First-principles data

amorphous InGaZnO4 of low density (5.24 g/cm³), Zn atom (with a share of the trapped electrons; neighbours O at 1.95 and 2.27 Å; H at 1.75 Å; nearest metal Ga at 2.32 Å; 1.75 Å from the defect) at an O vacancy holding one H (charge -1; as H on metal; the missing O was bonded to 1 In and 2 Zn; nearest metals Zn at 1.9 Å, In at 2.4 Å, Zn at 2.8 Å, Ga at 3.2 Å and Ga at 3.4 Å); HSE06 ΔSCF on r2SCAN geometries (remark: not checked against measurements; a learned potential made the glass; metals trap two of the electrons, and in HSE06 such forms are almost never as stable as charge +1; without the cell's charged background, about 0.2 eV higher per unit of positive charge); Zn 2p BE shift vs. mean Zn BE of the defect-free film 0.26 eV
amorphous In-Zn oxide (In:Zn = 1:3), metal with a share of the trapped electrons at an O vacancy holding one H (charge -1; with two electrons trapped on metals); HSE06 ΔSCF on r2SCAN geometries (remark: not checked against measurements; a learned potential made the glass; without the cell's charged background, about 0.2 eV higher per unit of positive charge; most sites may ionize in a larger cell; some sites include a lasting rearrangement of the glass; most sites are probably less stable than at charge +1); Zn 2p ⟨ΔE$_b$⟩ over the 4 sites with bonds to 2 O (zero at the mean Zn binding energy of the film without defects) 0.30 eV; Zn 2p ⟨ΔE$_b$⟩ over the 6 sites with bonds to 3 O (zero at the mean Zn binding energy of the film without defects) -0.14 eV
amorphous In-Zn oxide (In:Zn = 1:1), Zn atom (neighbours O at 2.04, 2.06, 2.17 and 2.21 Å; H at 1.65 Å; nearest metal Zn at 2.96 Å; 1.65 Å from the defect) at interstitial H (charge -1; as H on metal; nearest metals Zn at 1.7 Å, Zn at 1.8 Å, In at 2.8 Å, Zn at 2.9 Å and Zn at 3.1 Å); r2SCAN ΔSCF (remark: not checked against measurements; a learned potential made the glass; usually not the lowest form at this charge; without the cell's charged background, about 0.2 eV higher per unit of positive charge); Zn 2p BE shift vs. mean Zn BE of the defect-free film -0.07 eV
amorphous mixed oxide of indium, gallium and zinc in the atomic proportions 5:1:3, Zn atom (neighbours O at 1.89, 1.90 and 1.90 Å; nearest metal Zn at 3.06 Å; 2.28 Å from the defect) at an O vacancy (charge +2; the missing O was bonded to 2 In and 2 Zn; nearest metals Zn at 2.3 Å, In at 2.6 Å, Zn at 2.8 Å, In at 2.8 Å and Ga at 3.1 Å); LAK ΔSCF on r2SCAN geometries (remark: not checked against measurements; a learned potential made the glass; includes a lasting rearrangement of the glass; without the cell's charged background, about 0.2 eV higher per unit of positive charge); Zn 2p BE shift vs. mean Zn BE of the defect-free film 1.22 eV
amorphous ternary oxide containing gallium and zinc in a mole ratio of 1 to 1, Zn atom (with a share of the trapped electrons; neighbours O at 1.95, 2.06 and 2.08 Å; nearest metal Zn at 2.41 Å; 2.5 Å from the defect) at interstitial H (charge -1; as a hydroxyl; nearest metals Ga at 2.5 Å, Ga at 2.5 Å, Zn at 2.5 Å, Zn at 2.6 Å and Zn at 2.8 Å); HSE06 ΔSCF on r2SCAN geometries (remark: not checked against measurements; a learned potential made the glass; metals trap two of the electrons, and in HSE06 such forms are almost never as stable as charge +1; without the cell's charged background, about 0.2 eV higher per unit of positive charge); Zn 2p BE shift vs. mean Zn BE of the defect-free film -0.71 eV
amorphous mixed oxide of indium, gallium and zinc in the atomic proportions 4:1:1, Zn atom (neighbours O at 1.86, 1.86 and 2.01 Å; nearest metal In at 3.02 Å; 2.51 Å from the defect) at an O vacancy (charge +2; the missing O was bonded to 3 In and 1 Zn; nearest metals In at 2.4 Å, In at 2.4 Å, In at 2.5 Å, Zn at 2.5 Å and Zn at 3.2 Å); r2SCAN ΔSCF (remark: not checked against measurements; a learned potential made the glass; without the cell's charged background, about 0.2 eV higher per unit of positive charge); Zn 2p BE shift vs. mean Zn BE of the defect-free film 0.37 eV
amorphous mixed oxide of indium, gallium and zinc in the atomic proportions 1:1:2, Zn atom (neighbours O at 1.90, 1.94, 1.95 and 2.10 Å; nearest metal Zn at 2.92 Å), defect-free, quenched sample 1; LAK ΔSCF on r2SCAN geometries (remark: not checked against measurements; a learned potential made the glass); Zn 2p BE shift vs. mean Zn BE of the defect-free film 0.02 eV
amorphous SiO$_2$ on an amorphous InGaZnO$_4$ substrate, Zn atom (bonded to 4 O at 1.92 to 2.07 Å; 2.4 Å from the defect's centre; 6.1 Å into the amorphous InGaZnO4 from the interface) at an O vacancy with added H (charge +3; 6.3 Å into the amorphous InGaZnO4 from the interface) in a stack; PBEsol ΔSCF on HSE06 geometries (remark: atoms' shifts narrowly missed their lab check; one small model of the interface; includes a wider rearrangement of the stack; atoms move off their sites; the passivant doesn't stay bonded at the defect); Zn 2p binding energy shift with respect to the same atom without the defect 0.98 eV; Zn 2p binding-energy shift excluding final-state screening, vs. the same atom with no defect 1.09 eV; Zn 2p chemical shift due to final-state effects, relative to the same atom in the defect-free system -0.11 eV
amorphous ternary oxide containing gallium and zinc in a mole ratio of 1 to 2, Zn atom (neighbours O at 1.91, 1.92, 1.98 and 2.31 Å; nearest metal Ga at 2.78 Å; 2.52 Å from the defect) at an O vacancy (charge +2; the missing O was bonded to 1 Ga and 2 Zn; nearest metals Zn at 2.5 Å, Zn at 2.5 Å, Ga at 2.9 Å, Ga at 3.1 Å and Ga at 3.4 Å); LAK ΔSCF on r2SCAN geometries (remark: not checked against measurements; a learned potential made the glass; includes a lasting rearrangement of the glass; without the cell's charged background, about 0.2 eV higher per unit of positive charge); Zn 2p BE shift vs. mean Zn BE of the defect-free film 0.53 eV
amorphous ternary oxide containing gallium and zinc in a mole ratio of 2 to 1, Zn atom (neighbours O at 1.91, 1.93, 2.06 and 2.11 Å; nearest metal Zn at 2.74 Å; 3.86 Å from the defect) at an O vacancy (charge +2; the missing O was bonded to 1 Ga and 2 Zn; nearest metals Ga at 1.9 Å, Zn at 2.9 Å, Ga at 2.9 Å, Zn at 3.0 Å and Zn at 3.1 Å); LAK ΔSCF on r2SCAN geometries (remark: not checked against measurements; a learned potential made the glass; without the cell's charged background, about 0.2 eV higher per unit of positive charge); Zn 2p BE shift vs. mean Zn BE of the defect-free film 0.21 eV
amorphous In-Ga-Zn oxide (In:Ga:Zn = 2:1:1), Zn atom (with a share of the trapped electrons; neighbours O at 1.88 and 2.03 Å; H at 1.76 Å; nearest metal In at 2.68 Å; 1.47 Å from the defect) at an O vacancy holding one H (charge -1; as H on metal; the missing O was bonded to 2 In and 2 Zn; nearest metals Zn at 1.5 Å, In at 2.1 Å, In at 2.2 Å, Zn at 2.4 Å and In at 3.4 Å); HSE06 ΔSCF on r2SCAN geometries (remark: not checked against measurements; a learned potential made the glass; it may ionize in a larger cell; metals trap two of the electrons, and in HSE06 such forms are almost never as stable as charge +1; without the cell's charged background, about 0.2 eV higher per unit of positive charge); Zn 2p BE shift vs. mean Zn BE of the defect-free film 0.20 eV
amorphous In-Zn oxide (In:Zn = 1:5), Zn atom (neighbours O at 1.89, 2.02 and 2.07 Å; H at 1.58 Å; nearest metal Zn at 2.86 Å; 1.58 Å from the defect) at interstitial H (charge -1; as H on metal; nearest metals Zn at 1.6 Å, Zn at 1.9 Å, Zn at 2.4 Å, Zn at 2.4 Å and Zn at 2.9 Å); r2SCAN ΔSCF (remark: not checked against measurements; a learned potential made the glass; usually not the lowest form at this charge; without the cell's charged background, about 0.2 eV higher per unit of positive charge); Zn 2p BE shift vs. mean Zn BE of the defect-free film -0.02 eV